{"compound": "oxygen vacancy near the interface of silicon (001) with SiO2", "system": "5.9 Å into the amorphous SiO2 from interface 1, total charge 0, reaction: Si-Si + a free H atom → Si• + H-Si, or a bridge of H", "method": "HSE06", "remark": "one path at one site in one model; an end point may not be fully relaxed; may include a change elsewhere in the stack; not checked against measurements", "energy of the final state relative to the neutral site alone and an isolated H atom [eV]": -0.73}